First-principles data

We ran r²SCAN with half a core hole on an O atom (neighbours In at 2.12 Å (which has 6 O), In at 2.14 Å (6 O), In at 2.18 Å (5 O), In at 2.28 Å (4 O); 3.66 Å from the defect) at an O vacancy (charge 0; the missing O was bonded to 3 In; nearest metals In at 1.7 Å, In at 2.0 Å, In at 2.6 Å, Zn at 3.3 Å and In at 3.6 Å) in amorphous oxide with a metal composition of In:Ga:Zn = 3:1:1 (1 eV smearing, energy calibration from the experimental ZnO peak position) (remark: such values missed their lab check; a learned potential made the glass) and found that its onset of the O K-edge absorption (where the cross-section reaches 0.25 Mb) is 531.33 eV, its centroid of the O K-edge absorption (over 528 to 548 eV) is 538.54 eV, its peak energy of the O K-edge absorption (1st of 2 peaks) is 533.2 eV and its peak energy of the O K-edge absorption (2nd of 2 peaks) is 540.4 eV.